Simulation summary

HSE06 run on TiCaF6 (001) (Fm-3m, #225), 8.2 Å slab finished: electron affinity = 4.03 eV
r²SCAN+SOC run on Ti2CSb (R-3m), N substituting for C, 1 in 7 finished: density of states within about 0.4 eV of the Fermi level = 0.790 states/eV per atom
rev-vdW-DF2 run on PdFe2Nb8Sb4 (C2, #5), Hf_Nb, substituted fraction x = 1/16 finished: density of states within about 0.4 eV of the Fermi level = 0.786 states/eV per atom
r²SCAN+rVV10 run on AgPd2Y4 (R-3m, #166) finished: density of states within about 0.4 eV of the Fermi level = 0.749 states/eV per atom